crystal; symmetry; system; method; remark; result
gallium nitride; P63mc; ordered alloy with In substituting for 1 of 4 Ga atoms, wurtzite phase, neutral Ga3InN4 cell with P3m1 symmetry, In ordered in complete (0001) layers; r²SCAN; -; "lattice constant a_avg expressed for the parent unit cell 3.270 Å; mean c lattice constant per host cell 5.364 Å; volume difference from the pure host crystal per indium atom 8.0 Å3"
amorphous In-Ga-O with In:Ga = 1:5; -; "Ga atom (bonded to 4 O; 3.93 Å from the defect) at an O vacancy holding two H (charge 0; as two H on metals; the missing O was bonded to 3 Ga; nearest metals Ga at 2.0 Å, Ga at 2.0 Å, Ga at 2.5 Å, Ga at 3.2 Å and Ga at 3.6 Å)"; r²SCAN; "not checked against measurements; a learned potential made the glass; with the core hole its sign may differ"; "Ga 1s binding energy shift without final-state effects, relative to the Ga average in the defect-free film 0.01 eV; Ga 1s binding energy shift in the initial-state approximation, relative to the same atom without the defect -0.10 eV"
Ru(CH2CHCHCH2)(CO)3 on Ru(0001); -; -; rev-vdW-DF2; this method missed its lab check; "adsorption energy, with more negative values meaning stronger binding -4.23 eV; formation energy ΔE_f with respect to solid ruthenium and gaseous CH4, H2O and H2 6.03 eV"
aluminum phosphide; F-43m; substitutional C on the Al site at the (111) intrinsic stacking fault, in the q = +1 charge state; PBEsol on rescaled r2SCAN geometries (VASP); "not checked against measurements; uncertain by about 0.005 eV from the potential step across the fault"; "dopant segregation energy at the site closest to the fault plane, taken from the side of the polar fault with the lower dopant energy, negative values meaning segregation is favored 0.040 eV; dopant segregation energy at the most favorable site near the fault, taken from the side of the polar fault with the lower dopant energy, negative values meaning segregation is favored -0.022 eV"
amorphous Si3N4 surface with 4.3 NH2 nm⁻² and 4.3 NH nm⁻²; -; "MoO2Cl2 adsorbed on a full inhibitor layer of 1,2,4-triazole (bound by triazole + NH2* → C2H2N3* + NH3; 3.4 per nm²), in-plane cell area 1.16 nm²"; transition-state theory on ωB97M-V//r2SCAN+rVV10; "not checked against measurements; one patch of a glass that a learned potential made; the slab has a lower form; with estimated vibrations"; "Arrhenius activation energy for molecular desorption (400 °C) 1.29 eV; log10(k_des/s⁻¹) for molecular desorption at 250 °C 5.2; log10(k_des/s⁻¹) for molecular desorption at 400 °C 8.0; log10(k_des/s⁻¹) for molecular desorption at 550 °C 9.8"
gaseous Zr(MeCp)(OMe); -; name: methoxo(methylcyclopentadienyl)zirconium; ωB97M-V//ωB97X-D3(BJ); "not checked against measurements; a ground state's spin is unsure"; "AEA 0.42 eV; first VDE of the corresponding monoanion 0.41 eV"
substitutional I at the Ti site 4.7 Å below the Si-terminated C54-TiSi2(111) surface; -; a < b < c setting; BEEF-vdW on rescaled rev-vdW-DF2 geometries; "the same calculation in rev-vdW-DF2 missed its lab check on pure metals; the clean surface is partly reconstructed"; substitution energy ΔE_sub (I source: HI gas minus 0.5 H2, Ti sink: solid Ti) 6.93 eV
As-doped 2H-MoS2 (P63/mmc) with 2.08% of S sites substituted (7.7×10²⁰ cm⁻³); -; neutral dopants periodically arranged in the layered bulk, cell fixed to the undoped r2SCAN+rVV10 one, spin-orbit interaction omitted; TASK on r2SCAN+rVV10 geometries; the same calculation in HSE06 missed its lab check; "hole optical effective mass along c from the rigid bands of the pristine host at equal carrier density 1.02 m₀; m_opt,⊥c of the pristine host under rigid-band hole doping to the same carrier concentration 0.748 m₀"
two-atom system of uncharged Na and P in free space; -; head-on impact, CM-frame energies, lowest electronic state obtained; scalar-relativistic PBE0; not checked against measurements; "classical turning point at 1000 eV 0.3628 Å; classical turning point at 3000 eV 0.2231 Å"
one Hf atom on free-standing monolayer 1H-TaS2 with two S vacancies, one in each face and as close as they can be; -; -; r2SCAN+rVV10 on rev-vdW-DF2 geometries; "this method missed its lab check; noisy, as this method makes the sheet falsely magnetic"; "E_b at the lowest-energy site, relative to the free atom (positive = bound) 7.17 eV; penetration transition-state energy vs. free atom -4.96 eV; relative energy of the deepest site (zero: adatom on pristine sheet) -0.15 eV; energy difference between the penetration transition state and an adatom on the pristine sheet, positive if the transition state is higher 2.06 eV"
In-Ga-Zn oxide (amorphous, 1:2:1 metal atomic ratio); -; "O atom (bonded to 1 In and 2 Ga; 2.92 Å from the defect) at an O vacancy (charge 0; the missing O was bonded to 1 In, 2 Ga and 1 Zn; nearest metals Ga at 1.6 Å, In at 1.6 Å, Zn at 1.9 Å, Ga at 3.2 Å and Ga at 3.2 Å)"; HSE06 on r2SCAN geometries; "such values missed their lab check; a learned potential made the glass; includes a lasting rearrangement of the glass"; ¹⁷O quadrupolar coupling constant C_Q 5.45 MHz
amorphous In-Zn-O with In:Zn = 1:1; -; "O atom (bonded to 2 In and 2 Zn; 3.81 Å from the defect) at an O vacancy holding one H (charge -1; as H on metal; the missing O was bonded to 2 In and 1 Zn; nearest metals In at 1.9 Å, Zn at 2.1 Å, In at 2.2 Å, In at 3.2 Å and Zn at 3.6 Å)"; HSE06 on r2SCAN geometries; "such values missed their lab check; a learned potential made the glass; the structure isn't a minimum in HSE06; it may ionize in a larger cell; metals trap two of the electrons, and in HSE06 such forms are almost never as stable as charge +1"; ¹⁷O quadrupolar coupling constant C_Q -1.56 MHz
Si–N bond cleavage by aqueous OH⁻ in the silicon nitride cluster model Si(OH)3-NH2; -; explicit solvation by 4 further H2O, 1 mol dm⁻³ etchant, by an associative mechanism; B3LYP-D4/C-PCM; "this method missed its lab check; ωB97M-V's Si-N barriers are far below those from measured etch rates"; rise in G at 25 °C evaluated between the same two points as the ωB97M-V barrier 61.4 kJ/mol
aqueous cleavage of the Si-O bond of Si(CH3)-O at a corner of the cage Si4O6, whose other corners bear H (a cluster model of a low-k organosilicate) by acid hydrolysis with H3O⁺; -; with 3 extra explicit water molecules and 1 M etchant, via an associative route other than the lowest route identified; PBE0-D3(BJ)/SMD//B3LYP-D4; "this method missed its lab check; probably too high, as the hydronium must stay beside the bond"; overall free-energy barrier ΔG‡ (25 °C, largest climb from the reactants or any earlier minimum) 86.4 kJ/mol
amorphous In2O3; -; "In atom (bonded to 5 O; 3.90 Å from the defect) at an O vacancy (charge 0; the missing O was bonded to 3 In; nearest metals In at 1.9 Å, In at 2.4 Å, In at 3.1 Å, In at 3.7 Å and In at 3.8 Å)"; HSE06 on r2SCAN geometries; "such values missed their lab check, which had only other elements; a learned potential made the glass; the structure isn't a minimum in HSE06; it may ionize in a larger cell; includes a lasting rearrangement of the glass"; indium-115 quadrupolar coupling C_Q -243 MHz
a free-standing (011) film of 8 cation layers cut from monoclinic (P21/c) ZrO2; -; with 3 × (O replaced by NH) on each face per 38 Å² cell; one-shot HSE06 on r2SCAN+rVV10 orbitals and geometries; "not checked against measurements; sensitive to the arrangement of H; the k-mesh can miss a band edge"; "mean IE of the two faces 5.97 eV; χ (mean of both faces) 1.25 eV; calculated E_g (counting any surface states) 4.72 eV"
indium nitride; -; Sn at the In position (SnIn), +1 charge state, 1 × 10²⁰ defects per cm³, excluding scattering by free carriers, isotropic average; HSE06 (partly with r2SCAN force constants) + T-matrix and Boltzmann transport; "the same calculation in r2SCAN missed its lab check on dopants that give free carriers; the defect's scattering is probably a little low"; lattice thermal conductivity at 300 K with defect scattering from force-constant changes only 106 W/m·K
two-atom system of uncharged Fe and Pt in free space; -; head-on impact, CM-frame energies, lowest electronic state obtained; scalar-relativistic r2SCAN; not checked against measurements; "classical turning point at 300 eV 0.859 Å; classical turning point at 1000 eV 0.648 Å; classical turning point at 3000 eV 0.4715 Å"
layered hexagonal (held flat) AlN with Sc on 33.3% of the cation sites; -; clamped to the wurtzite phase's (0001) plane at +2% biaxial strain, one quasi-random Al32Sc16N48 cell; r2SCAN+rVV10; -; "effective coordination of Al atoms 4.0; average bond length of Al 1.914 Å; effective coordination of Sc atoms 4.6; average bond length of Sc 2.073 Å; effective coordination of N atoms 4.1; average bond length of N 1.959 Å"
polar orthorhombic (Pca21) HfO2; -; (011) film at 0% biaxial strain, uniform polarization reversal with oxygen crossing the cation planes, through Pbcm; GGA-PBEsol; not checked against measurements; "energy barrier to polarisation reversal, ΔE_b 173.0 meV per formula unit; half the switched polarization along c 67.7 μC/cm2"
SiO2 on Si(001); -; "Si atom (bonded to 1 H at 1.49 Å and 3 Si at 2.34 to 2.39 Å; 0.9 Å into the Si from the interface) in a stack"; r2SCAN ΔSCF on HSE06 geometries; "atoms' shifts narrowly missed their lab check; one small model of the interface; the frozen core made Si's shifts 12% too large in test molecules"; Si 2p CLS vs. mean BE inside the Si 0.37 eV
Si(110) surface with all other sites capped by H; -; band of the antisymmetric Si-H stretch of SiH3 bonded to Ge (one mode per cell) at the reacting site after the step SiH4(g) → SiH3* + H* (at two bonded surface atoms (bare Ge and bare Ge)), 1.3 nm² per periodic cell; rev-vdW-DF2; the product may have lower forms; mean bond distance of the stretching bonds 1.492 Å
wet-etch step in which aqueous OH⁻ breaks the Si-H bond in silicon native oxide (modeled as the cluster Si(OSiH3)3-H); -; explicit solvation by 3 further H2O, 1 mol dm⁻³ etchant, by an associative mechanism; LC-ωPBE-D3(BJ)/SMD//B3LYP-D4; this method missed its lab check; ΔG_PC relative to isolated reactants (T = 25 °C) -102.7 kJ/mol
electron-attachment-induced fragmentation of vapor-phase BH2Br into BH2⁻ and neutral Br; -; -; B2GP-PLYP-D3(BJ)//ωB97X-D3(BJ); "not checked against measurements; a ground state's spin is unsure"; thermochemical reaction threshold ΔE(0 K) 4.32 eV